Simulation summary

Task: estimate the r²SCAN+rVV10 result for KRh$_{14}$Te$_{2}$ (space group P4/mmm, tetragonal).
Answer: magnetization M 0.00 μB/atom

Q: What does r2SCAN give for RbGa$_{3}$O$_{5}$ (space group Pna2$_{1}$, orthorhombic)?
A: The magnetization M is 0.00 μB/atom.

Q: What does r²SCAN+rVV10 give for CdInAsTe (space group Pmc2$_{1}$, orthorhombic)?
A: The magnetization M is 0.00 μB/atom.

Task: estimate the r²SCAN+rVV10 result for Ta8CsSi2Te8 (space group P4/m).
Answer: magnetization M 0.00 μB/atom

Q: What does r2SCAN give for In$_{2}$SeS$_{2}$ (space group R3m, rhombohedral)?
A: The magnetization M is 0.00 μB/atom.

Task: estimate the PBEsol result for B2 TiRe.
Answer: magnetization M 0.00 μB/atom

Q: What does r²SCAN+rVV10 give for KBa$_{2}$Pu$_{2}$O$_{6}$F (space group Cmc2$_{1}$, orthorhombic) (remark: the magnetic order is undecided)?
A: The magnetization M is 0.00 μB/atom.

Q: What does r2SCAN give for CuAl$_{3}$Si$_{2}$O$_{10}$ (space group Pca2$_{1}$, orthorhombic)?
A: The magnetization M is 0.00 μB/atom.

Q: What does r2SCAN give for BaZn(CN$_{2}$)$_{2}$ (space group I$\bar{4}$2d, tetragonal)?
A: The magnetization M is 0.00 μB/atom.

Task: estimate the r2SCAN result for NaC$_{6}$Sb$_{3}$ (space group P$\bar{3}$m1, trigonal).
Answer: magnetization M 0.00 μB/atom

Task: estimate the r²SCAN+rVV10 result for Mg$_{2}$IrZn (space group Fm$\bar{3}$m, cubic).
Answer: magnetization M 0.00 μB/atom

Task: estimate the OFR2 result for Ni$_{8}$Zn$_{3}$Ga$_{3}$Sn$_{10}$ (space group R3m, rhombohedral).
Answer: magnetization M 0.00 μB/atom